## solid Rh(C12H15Si)(cod) (C12H15Si has SMILES C[Si](C)(C)[c-]1ccc2ccccc21), molecular crystal, space group Pbca, 8 formula units per primitive cell, hypothetical packing copied from the Co analogue
rev-vdW-DF2 results
remark: this method missed its lab check on differences between like compounds; this functional's sublimation energies depend on the pseudopotentials
static sublimation energy (no vibrations): 127.0 kJ/mol
sublimation enthalpy at 298 K (estimated as the static energy minus 2RT): 122.1 kJ/mol
energy to separate the crystal into unrelaxed molecules: 128.3 kJ/mol
energy change of a free molecule on relaxing from its shape in the crystal: -1.3 kJ/mol

## solid Fe(C11H11ClSi) (C11H11ClSi has SMILES C[Si](Cl)(c1ccc[cH-]1)c1ccc[cH-]1), molecular crystal, space group Cc, Z = 2 per primitive cell
r²SCAN+rVV10//rev-vdW-DF2 results
remark: the same calculation in rev-vdW-DF2 missed its lab check on differences between like compounds
static sublimation energy (no vibrations): 101.4 kJ/mol
sublimation enthalpy at 298 K: 96.4 kJ/mol

## sublimation 1/2 In2(NHtBu)2(NMe2)4(s) → InC8H22N3(g), molecular crystal, P21/c symmetry, primitive-cell Z = 2, hypothetical structure with the Al analogue as template
r²SCAN+rVV10//rev-vdW-DF2 results
remark: the same calculation in rev-vdW-DF2 missed its lab check on differences between like compounds; the real compound may be bridged, and far less volatile
static sublimation energy (no vibrations): 190.0 kJ/mol
sublimation enthalpy at 298 K (estimated as the static energy minus 2RT): 185.1 kJ/mol

## solid Ta(C5H15N2Si)2(NHtBu)(NtBu) (C5H15N2Si has SMILES CN(C)[N-][Si](C)(C)C), ordered P21/c representation of a disordered molecular crystal, 4-formula-unit primitive cell, hypothetically packed as in the analogous Nb compound
rev-vdW-DF2 results
remark: this method missed its lab check on differences between like compounds; this functional's sublimation energies depend on the pseudopotentials
static sublimation energy (no vibrations): 133.9 kJ/mol
sublimation enthalpy at 298 K (estimated as the static energy minus 2RT): 128.9 kJ/mol
energy to separate the crystal into unrelaxed molecules: 140.5 kJ/mol
energy change of a free molecule on relaxing from its shape in the crystal: -6.6 kJ/mol

## solid Cr(C5H7O3)3 (C5H7O3 has SMILES COC(=O)C=C(C)[O-]), molecular crystal, P-1 symmetry, primitive-cell Z = 2, hypothetical structure with the Al analogue as template
PBE0-D4//rev-vdW-DF2 results
remark: the same calculation in rev-vdW-DF2 missed its lab check on differences between like compounds
static sublimation energy (no vibrations): 131.3 kJ/mol
sublimation enthalpy at 298 K: 126.3 kJ/mol
D4 dispersion part of the static sublimation energy: 133.0 kJ/mol

## Ni(C7H18P2)2(s) (C7H18P2 = CP(C)CCCP(C)C in SMILES notation), molecular solid, space group: C2/c, formula units per primitive cell: 2
rev-vdW-DF2 results
remark: this method missed its lab check on differences between like compounds; this functional's sublimation energies depend on the pseudopotentials
static sublimation energy (no vibrations): 117.8 kJ/mol
sublimation enthalpy at 298 K (estimated as the static energy minus 2RT): 112.8 kJ/mol
energy to separate the crystal into unrelaxed molecules: 124.6 kJ/mol
energy change of a free molecule on relaxing from its shape in the crystal: -6.8 kJ/mol

## the sublimation 1/2 Ca2(iPr-guan)4(s) → CaC18H40N6(g), molecular crystal, space group P-1, 2 formula units per primitive cell, hypothetical packing copied from the Sr analogue
PBE0-D4//rev-vdW-DF2 results
remark: the same calculation in rev-vdW-DF2 missed its lab check on differences between like compounds
static sublimation energy (no vibrations): 166.1 kJ/mol
sublimation enthalpy at 298 K (estimated as the static energy minus 2RT): 161.1 kJ/mol

## solid Ca(C9H23N3)(C2H12B2N)2 (C9H23N3 has SMILES CN(C)CCN(C)CCN(C)C, C2H12B2N has SMILES [BH3-][N+]([BH3-])(C)C), molecular crystal, P21/c symmetry, primitive-cell Z = 4, hypothetical structure with the Ba analogue as template
r²SCAN-D4//rev-vdW-DF2 results
remark: the same calculation in rev-vdW-DF2 missed its lab check on differences between like compounds
static sublimation energy (no vibrations): 130.9 kJ/mol
sublimation enthalpy at 298 K (estimated as the static energy minus 2RT): 125.9 kJ/mol
D4 dispersion part of the static sublimation energy: 80.5 kJ/mol

## sublimation Zn2(C6H14O2PSe2)4(s) → Zn2(C6H14O2PSe2)4(g) (C6H14O2PSe2 has SMILES CC(C)OP(=[Se])([Se-])OC(C)C), molecular solid, space group: C2/c, formula units per primitive cell: 2
PBE0-D4//rev-vdW-DF2 results
remark: the same calculation in rev-vdW-DF2 missed its lab check on differences between like compounds
static sublimation energy (no vibrations): 209.5 kJ/mol
sublimation enthalpy at 298 K (estimated as the static energy minus 2RT): 204.5 kJ/mol
D4 dispersion part of the static sublimation energy: 232.7 kJ/mol

## solid Sn(C16H36N3O)2 (C16H36N3O has SMILES CC(C)(C)NCC([O-])(CNC(C)(C)C)CNC(C)(C)C), molecular solid, space group: P21/c, formula units per primitive cell: 4
rev-vdW-DF2 results
remark: this method missed its lab check on differences between like compounds; this functional's sublimation energies depend on the pseudopotentials
static sublimation energy (no vibrations): 170.0 kJ/mol
sublimation enthalpy at 298 K (estimated as the static energy minus 2RT): 165.1 kJ/mol
energy to separate the crystal into unrelaxed molecules: 174.4 kJ/mol
energy change of a free molecule on relaxing from its shape in the crystal: -4.4 kJ/mol

## solid Cr(C11H11)2 (C11H11 has SMILES Cc1ccc(C)[c-]2cccc12), molecular crystal, space group Cc, Z = 4 per primitive cell
r²SCAN-D4//rev-vdW-DF2 results
remark: the same calculation in rev-vdW-DF2 missed its lab check on differences between like compounds
static sublimation energy (no vibrations): 114.4 kJ/mol
sublimation enthalpy at 298 K (estimated as the static energy minus 2RT): 109.4 kJ/mol
D4 dispersion part of the static sublimation energy: 77.7 kJ/mol

## solid Cr(tBu-dad)2, molecular solid, space group: P-1, formula units per primitive cell: 4
r²SCAN-D4//rev-vdW-DF2 results
remark: the same calculation in rev-vdW-DF2 missed its lab check on differences between like compounds
static sublimation energy (no vibrations): 113.5 kJ/mol
sublimation enthalpy at 298 K (estimated as the static energy minus 2RT): 108.5 kJ/mol
D4 dispersion part of the static sublimation energy: 83.0 kJ/mol

## solid Zr(iPr-amd)2Cl2, molecular crystal, space group P21/c, 8 formula units per primitive cell
r²SCAN-D4//rev-vdW-DF2 results
remark: the same calculation in rev-vdW-DF2 missed its lab check on differences between like compounds
static sublimation energy (no vibrations): 120.3 kJ/mol
sublimation enthalpy at 298 K (estimated as the static energy minus 2RT): 115.3 kJ/mol
D4 dispersion part of the static sublimation energy: 78.0 kJ/mol

## solid Y(bipy)(hfac)3, ordered P21/c representation of a disordered molecular crystal, 8-formula-unit primitive cell, hypothetically packed as in the analogous Dy compound
rev-vdW-DF2 results
remark: this method missed its lab check on differences between like compounds; this functional's sublimation energies depend on the pseudopotentials
static sublimation energy (no vibrations): 165.2 kJ/mol
sublimation enthalpy at 298 K (estimated as the static energy minus 2RT): 160.2 kJ/mol
energy to separate the crystal into unrelaxed molecules: 180.7 kJ/mol
energy change of a free molecule on relaxing from its shape in the crystal: -15.5 kJ/mol